According to harmonic transition-state theory on optB88-vdW//rev-vdW-DF2, the reaction Rh(acac)3* + H* → Rh(acac)2* + Hacac* on Rh(211) (Hacac: acetylacetone (enol), acac: acetylacetonate) (remark: the same calculation in rev-vdW-DF2 missed its lab check on barriers; the saddle is only one stage's, and another may be higher; DFT didn't follow the whole path) has a common logarithm of the rate constant of the forward reaction in s⁻¹ per site, at 200 °C and unit coverages of -2.8, a common logarithm of the rate constant of the forward reaction in s⁻¹ per site, at 300 °C and unit coverages of 0.0, a common logarithm of the rate constant of the forward reaction in s⁻¹ per site, at 400 °C and unit coverages of 1.9 and a log10 of the reverse rate constant in s⁻¹ at 300 °C, per site at unit coverages of -16.5. At the harmonic transition-state theory on r2SCAN+rVV10//rev-vdW-DF2 level, NHNH_ad → 2 NH_ad on Ru(10-11) (remark: the same calculation in rev-vdW-DF2 missed its lab check on barriers) shows a decadic logarithm of the forward rate coefficient in s⁻¹ at 200 °C of 7.5, a decadic logarithm of the forward rate coefficient in s⁻¹ at 300 °C of 8.6, a decadic logarithm of the forward rate coefficient in s⁻¹ at 400 °C of 9.3, a log10 of the reverse rate constant in s⁻¹ at 300 °C, per site at unit coverages of -9.5 and a log10 of the fraction of gas-phase collisions with the surface that lead to reaction at 300 °C of 0.0.